Calculated properties

According to RPBE//rev-vdW-DF2, the reaction Mo(CH3C(CH2)(CH3)N)((CH3)3CN)(N(CH3)2)2* → Mo((CH3)3CN)(N(CH3)2)2* + CH3C(CH2)(CH3)N* on Si-terminated hexagonal MoSi2(10-11) (remark: this method puts whole depositions too far uphill) has a reaction energy (each species adsorbed separately) of -1.20 eV.
According to B2GP-PLYP-D3(BJ)//ωB97X-D3(BJ), gaseous IrOBr2⁺ (singlet, cation of: dibromooxoiridium) has an electronic energy of the triplet relative to the singlet of 0.34 eV.
According to r2SCAN meta-GGA, an O atom (bonded to 4 Zn; 3.23 Å from the defect) at an O vacancy holding one H (charge -1; as H on metal; the missing O was bonded to 1 In, 2 Ga and 1 Zn; nearest metals Ga at 1.3 Å, In at 1.7 Å, Zn at 2.7 Å, Ga at 3.1 Å and Zn at 3.3 Å) in amorphous In-Ga-Zn-O (In:Ga:Zn = 2:1:3) (remark: not checked against measurements; a learned potential made the glass; metals trap two of the electrons, and in HSE06 such forms are almost never as stable as charge +1; without the cell's charged background, about 0.2 eV higher per unit of positive charge; with the core hole its sign may differ) has an initial-state O 1s binding-energy shift (relative to its element's mean in the defect-free film) of -0.06 eV and an initial-state O 1s binding-energy shift (relative to the same atom without the defect) of -0.04 eV.
According to r2SCAN molecular dynamics, one impact of a neutral 5 eV Ar atom on C(0001) (graphite) (impact at 60° to the surface normal on a slab at 0 K, incoming line at perpendicular distances of 1.80 and 0.95 Å from two uppermost C atoms, depth positive below the highest host atom and negative above) (remark: one trajectory, not a mean) has a distance from the projectile to its nearest atom (at 1.3 fs) of 3.50 Å, a distance from the projectile to its nearest atom (at 15.6 fs) of 3.18 Å, a distance from the projectile to its nearest atom (at 28.6 fs) of 2.87 Å, a distance from the projectile to its nearest atom (at 41.6 fs) of 2.57 Å, a distance from the projectile to its nearest atom (at 54.6 fs) of 2.54 Å and a distance from the projectile to its nearest atom (at 57.2 fs) of 2.56 Å.